DFT results

Crystal	Symmetry	System	lab value	Theory	Remark	Result
In2AlGaO6	R3	-	-	PBE0@PBE	-	calculated widest gap near the Fermi level 4.490 eV; calculated gap between filled and empty levels 4.490 eV
galaxite (Al2MnO4)	-	V_Al[0] center, supercell size: 28 atoms	-	DFT-PBE	-	calculated widest gap near the Fermi level 1.555 eV; calculated gap between filled and empty levels 0.000 eV
ordered Ge0.5Si2.5N4	I-4	-	-	SCAN	-	calculated widest gap near the Fermi level 4.082 eV; calculated gap between filled and empty levels 4.082 eV
Ge2AlSi13	P1	pair in the far arrangement	-	DFT-r2SCAN	-	calculated widest gap near the Fermi level 0.649 eV; calculated gap between filled and empty levels 0.000 eV
ordered Al0.75In0.25N	Pm-3m	-	-	DFT-PBEsol	-	calculated widest gap near the Fermi level 1.852 eV; calculated gap between filled and empty levels 1.852 eV
Hf3SSe5	P3m1	-	-	PBE+D3(BJ)	-	calculated widest gap near the Fermi level 0.305 eV; calculated gap between filled and empty levels 0.305 eV
cristobalite-type BAsO4	-	As_B[0] center, supercell size: 30 atoms	-	HSE06@PBE	-	calculated widest gap near the Fermi level 4.184 eV; calculated gap between filled and empty levels 4.184 eV
SiGe	P-6m2	Sb substituting for Ge, under +0.8% of biaxial strain in the (0001) plane, 1 in 18	Si0.5Ge0.5 (alloy, amorphous): optical gap = 1.45 eV (film, hydrogenated a-Si,Ge:H, about 50 at.% Ge, glow discharge, Tauc plot)	DFT (LDA)	-	calculated widest gap near the Fermi level 0.347 eV; calculated gap between filled and empty levels 0.000 eV
LiCuO	C2/m	neutral Cu-on-Li antisite (5-fold site), 24-atom cell	-	DFT-PBE	-	calculated widest gap near the Fermi level 1.227 eV; calculated gap between filled and empty levels 1.227 eV
TiZr2HfO8	C222	N_O center (next to 1 Hf and 2 Zr), x_N = 12.5%	-	DFT-PBEsol	-	calculated widest gap near the Fermi level 1.760 eV; calculated gap between filled and empty levels 0.096 eV
Sn2PbC3	P3m1	Al_Sn center (site 2 of 2), site fraction 1/8	-	DFT (LDA)	-	calculated widest gap near the Fermi level 0.276 eV; calculated gap between filled and empty levels 0.000 eV
Ge6S2SeTe3	P1	-	-	DFT-PBEsol	-	calculated widest gap near the Fermi level 0.350 eV; calculated gap between filled and empty levels 0.350 eV
PtSe2	-	two-dimensional crystal	-	DFT-r2SCAN	-	calculated widest gap near the Fermi level 1.669 eV; calculated gap between filled and empty levels 1.669 eV
grattarolaite (Fe3PO7)	-	-	-	DFT-PBEsol	not the ground state	calculated widest gap near the Fermi level 0.282 eV
Al2InScN4	R3m	-	-	B3LYP	-	calculated widest gap near the Fermi level 3.137 eV; calculated gap between filled and empty levels 3.137 eV
Ge3N4	I-43d	-	-	PBE0@PBE	-	calculated widest gap near the Fermi level 3.587 eV; calculated gap between filled and empty levels 3.587 eV